Compound; Space group; Theory; Atomic volume [A^3/atom]
Al3SbAs2O12; C2, no. 5; GGA-PBE; 15.2